Simulation summary

GGA-PBEsol run on hydroxylated (101) face of α-cristobalite SiO2 with 4.9 OH nm⁻² present as single silanols, band of the bend of OH bonded to Hf and Si (one mode per cell) at the reacting site before the step O-HfCl3* + H2S → O-HfCl2(SH)* + HCl (earlier: HfCl4 binds at O-H and loses Cl as HCl), 1.6 nm² cell (remark: not checked against measurements; rough, from few k-points) finished: IR intensity per cell summed over both in-plane directions = 96 km/mol
rev-vdW-DF2 run on H-covered Si(001)-2×1, band of the bend of SiH bonded to two Si (mixed with the bend of H bonded to two Si; the lower in wavenumber of 2 such; one mode per cell) at the reacting site after the step H* + H* → H2(g) (with both atoms from the first of two neighbouring top atoms that aren't dimerised (SiH-H and SiH-H); each site atom also has an outer H), 2.4 nm² cell (remark: not checked against measurements; the product may have lower forms) finished: per-cell infrared absorption intensity for light polarized normal to the surface = 0.0 km/mol
GGA-PBEsol run on amorphous HfO2 with 6.7 OH per nm², band of the bend of OH bonded to Hf (mixed with the bend of OH bonded to two Hf; the higher in wavenumber of 2 such; one mode per cell), 1.2 nm² cell (remark: not checked against measurements; one small patch, and a learned potential made the glass; rough, from few k-points) finished: IR intensity per cell summed over both in-plane directions = 67 km/mol
GGA-PBEsol run on (0001)-oriented β-Si3N4 with 6.0 NH2 and 6.0 NH surface species per nm², band of the symmetric N-H stretch of weakly hydrogen-bonded NH2 bonded to Si (2 modes per cell) at the reacting site after the step N-MoF5* + N2H4 → N-MoF4(NHNH2)* + HF (earlier: MoF6 binds at N-H and loses F as HF; one surface proton had also moved), 1.5 nm² cell (remark: not checked against measurements; the product may have lower forms; rough, from few k-points) finished: IR intensity per cell summed over both in-plane directions = 260 km/mol
GGA-PBEsol run on hydroxylated α-Al2O3(0001) with a bridging OH density of 15.3 nm⁻², band of the bend of OH bonded to two Al (mixed with the symmetric N-C stretch of CH3 bonded to N; rock of CH3 bonded to N; the higher in wavenumber of 2 such; 2 modes per cell) at the reacting site after the step O-H* + SiMe2(NMe2)2 → O-SiMe2(NMe2)* + HNMe2, 1.4 nm² cell (remark: not checked against measurements; the product may have lower forms; rough, from few k-points) finished: IR intensity per cell summed over both in-plane directions = 120 km/mol
GGA-PBEsol run on AlN(10-10), with one NH2 on each top Al and one H on each top N, band of the rock of CH3 bonded to N (mixed with the antisymmetric N-C stretch of CH3 bonded to N; the 2nd highest in wavenumber of 3 such; 10 modes per cell) at the reacting site after the step N-H* + Hf(NMe2)4 → N-Hf(NMe2)3* + HNMe2, 0.9 nm² cell (remark: not checked against measurements; the product may have lower forms; rough, from few k-points) finished: IR intensity per cell summed over both in-plane directions = 110 km/mol